Simulation summary

1. amorphous In-Ga oxide (In:Ga = 3:1), O atom (bonded to 3 In and 2 Ga at 2.00 to 2.59 Å), defect-free, quenched sample 7: DFT-r2SCAN (remark: such values missed their lab check; a learned potential made the glass) quadrupole coupling C_Q of ¹⁷O 2.30 MHz, field-gradient asymmetry η 0.74